Computed values

[transition-state theory on r²SCAN+rVV10 with PBEsol's prefactor] Fe adatom on Zr(0001) (remark: this method missed its lab check on barriers; the adatom is metastable, as it's lower once it enters or rearranges the surface; functionals disagree on its spin; the slab's magnetism may be an artefact): hop frequency per pathway in the easiest direction at 25 °C = 2.3e+10 s⁻¹, hop frequency per pathway in the easiest direction at 100 °C = 6.3e+10 s⁻¹
[transition-state theory on PBEsol with r²SCAN+rVV10's prefactor] single tungsten adatom on Ru(0001) whose surface layer is a quarter Zr (remark: not checked against measurements; the added element's arrangement is assumed): hop frequency per pathway in the easiest direction at 25 °C = 4.1e-29 s⁻¹, hop frequency per pathway in the easiest direction at 100 °C = 6.9e-21 s⁻¹, hop frequency per pathway in the easiest direction at 250 °C = 1.7e-11 s⁻¹, hop frequency per pathway in the easiest direction at 400 °C = 2.7e-06 s⁻¹